Crystal	Symmetry	Case	Method	Remark	Result
Si2Ta	P6_222	free-standing [0001] nanowire (d = 0.47 nm), wire stoichiometry Ta3Si5, 8 atoms in the 1D unit cell	RPBE on rescaled r2SCAN geometries	not checked against measurements	formation energy per atom relative to the bulk compound at 0 K (chemical potential of excess atoms taken from tantalum metal) 1.549 eV atom⁻¹; nominal-area surface energy γ (0 K, excess atoms at the chemical potential of bulk Ta metal) 2.00 J m⁻²
NTa	Fm-3m	free-standing [111] nanowire (d = 0.42 nm), wire stoichiometry Ta5N5, 10 atoms in the 1D unit cell	RPBE on rescaled r2SCAN geometries	not checked against measurements	energy per atom relative to the bulk crystal at 0 K 1.319 eV atom⁻¹; (E − E_bulk)/A at 0 K (A the nominal surface area) 2.06 J m⁻²